Within HSE06 on r2SCAN geometries, an O atom (bonded to 2 In, 1 Ga and 1 Zn; 3.48 Å from the defect) at an O vacancy (charge 0; the missing O was bonded to 2 Ga and 1 Zn; nearest metals Zn at 1.6 Å, Ga at 1.8 Å, Ga at 1.8 Å, Zn at 3.2 Å and In at 3.4 Å) in amorphous InGaZnO4 (cooled at 270 K/ps) (remark: such values missed their lab check; a learned potential made the glass) is found to have a C_Q (e²qQ/h) of ¹⁷O of -2.61 MHz.
An O atom (bonded to 4 In; 3.06 Å from the defect) at an O vacancy (charge 0; the missing O was bonded to 1 In and 2 Ga; nearest metals Ga at 1.6 Å, In at 1.6 Å, Ga at 2.7 Å, Ga at 3.0 Å and In at 3.2 Å) in amorphous In-Ga oxide (In:Ga = 1:1) was studied in HSE06 on r2SCAN geometries (remark: such values missed their lab check; a learned potential made the glass), where its C_Q (e²qQ/h) of ¹⁷O equals 1.63 MHz.
An O atom (bonded to 2 In and 1 Zn; 1.66 Å from the defect) at interstitial H (charge -1; as a hydroxyl; nearest metals Zn at 2.7 Å, In at 2.8 Å, In at 2.8 Å, In at 2.8 Å and Zn at 2.9 Å) in amorphous In-Ga-Zn oxide (In:Ga:Zn = 5:1:3) was studied in r²SCAN (remark: such values missed their lab check; a learned potential made the glass; it may ionize in a larger cell; metals trap two of the electrons, and in HSE06 such forms are almost never as stable as charge +1; includes a lasting rearrangement of the glass), where its C_Q (e²qQ/h) of ¹⁷O equals -3.94 MHz and its EFG tensor asymmetry equals 0.72.
Within HSE06 on r2SCAN geometries, an O atom (bonded to 3 Ga; 3.70 Å from the defect) at an O vacancy holding one H (charge -1; as H on metal; the missing O was bonded to 4 Ga; nearest metals Ga at 1.2 Å, Ga at 1.5 Å, Ga at 3.2 Å, Ga at 3.4 Å and Ga at 3.4 Å) in amorphous Ga2O3 (remark: such values missed their lab check; a learned potential made the glass; metals trap two of the electrons, and in HSE06 such forms are almost never as stable as charge +1) is found to have a C_Q (e²qQ/h) of ¹⁷O of 5.82 MHz.